SiH4 adsorbed on Si-terminated C54-TiSi2(111) precovered with 4.4 CH3CH(CH3)O per nm² (1.36 nm² cell) was studied in r2SCAN+rVV10//rev-vdW-DF2 (remark: the search may have missed a lower arrangement of the layer; a rough estimate, and no saddle), where its E$_{pen}$ through the adlayer (relative to the gas phase) equals 0.34 eV. Within RPBE//rev-vdW-DF2, Si$_2$H$_6$ adsorbed on Cl-precovered Mo(110) with 8.9 Cl atoms per nm² (slab cell with a surface area of 1.12 nm²) (remark: a rough estimate, and no saddle) is found to have an E$_{pen}$ through the adlayer (relative to the gas phase) of 1.73 eV. Within optB88-vdW//rev-vdW-DF2, adsorbed Si$_2$H$_6$ on Si-terminated TaSi$_2$(10$\bar{1}$2) carrying 6.5 pre-adsorbed I per nm² (slab cell with a surface area of 1.53 nm²) (remark: the search may have missed a lower arrangement of the layer; a rough estimate, and no saddle; the path's top lies elsewhere) is found to have an E$_{pen}$ through the adlayer (relative to the gas phase) of 1.12 eV. Within r2SCAN+rVV10//rev-vdW-DF2, adsorbed Al(CH$_3$)$_3$ on NiAl(110) (mixed Al/Ni termination, Cl precoverage 7.5 nm⁻²) (slab cell with a surface area of 0.94 nm²) (remark: a rough estimate, and no saddle) is found to have an E$_{pen}$ through the adlayer (relative to the gas phase) of -0.05 eV.